DFT results

6R-tantalum disulfide | r²SCAN+rVV10 | mean net atomic charge of Ta from Bader analysis: 1.91 e | mean net atomic charge of S from Bader analysis: -0.95 e
C2CsO6Pb in C2/c | r2SCAN | mean net atomic charge of Cs from Bader analysis: 0.91 e | mean net atomic charge of Pb from Bader analysis: 1.75 e | mean net atomic charge of C from Bader analysis: 2.35 e | mean net atomic charge of O from Bader analysis: -1.23 e
In4Sn in C2/m | r2SCAN | mean net atomic charge of In from Bader analysis: 0.04 e | mean net atomic charge of Sn from Bader analysis: -0.16 e
Bi3Rh4SbSr2 in P-4m2 | r2SCAN | mean net atomic charge of Sr from Bader analysis: 1.43 e | mean net atomic charge of Rh from Bader analysis: -0.74 e | mean net atomic charge of Bi from Bader analysis: 0.03 e | mean net atomic charge of Sb from Bader analysis: -0.01 e